DFT results

1. BaTiSe3 [P3m1]: MS2 (remark: doubtful: it includes the strain energy of another functional's geometry) formation energy from the elements -1.29 eV per atom
2. Sr4Zn3HgO8 [R-3m]: PBEsol conduction-band effective mass 0.55 m0
3. SrHfO3 [R-3], neutral O vacancy, 30-atom cell: PBEsol calculated maximum gap around the Fermi energy 2.628 eV, calculated highest occupied to lowest unoccupied eigenvalue gap 1.179 eV; vs lab value: undoped SrHfO3 (cubic perovskite, Pm-3m): band gap 6.1 eV
4. γ-LiFeO2: r²SCAN net spin moment 1.24 μB per atom